Li3PdTl2 (P4/mmm); GGA-PBEsol; resistivity at 300 K of a square wire 8 nm wide: 18.3 μΩ cm
Nb3Au2 (I4/mmm); GGA-PBEsol; resistivity at 300 K of a square wire 8 nm wide: 34.2 μΩ cm
Hf2InB2 (P6_3/mmc); GGA-PBEsol; resistivity at 300 K of a square wire 8 nm wide: 23.5 μΩ cm
LiPt2Ga (I4/mmm); GGA-PBEsol; resistivity at 300 K of a square wire 8 nm wide: 10.6 μΩ cm
MgNi3Be2 (P4/mmm); GGA-PBEsol; resistivity at 300 K of a square wire 8 nm wide: 14.9 μΩ cm
LuAu2In (Fm-3m); GGA-PBEsol; resistivity at 300 K of a square wire 8 nm wide: 27.3 μΩ cm
TiNbS2 (P-6m2); GGA-PBEsol; resistivity at 300 K of a square wire 8 nm wide: 21.3 μΩ cm
LiTcGa2 (I4/mmm); GGA-PBEsol; resistivity at 300 K of a square wire 8 nm wide: 43.8 μΩ cm
ScHfBeAl3 (R-3m); GGA-PBEsol; resistivity at 300 K of a square wire 8 nm wide: 59.0 μΩ cm
Pd3In (Pmma); GGA-PBEsol; resistivity at 300 K of a square wire 8 nm wide: 20.5 μΩ cm
ZrCuSn (P6_3mc); GGA-PBEsol; resistivity at 300 K of a square wire 8 nm wide: 30.3 μΩ cm
Sc2AlN (P63/mmc); GGA-PBEsol; resistivity at 300 K of a square wire 8 nm wide: 28.3 μΩ cm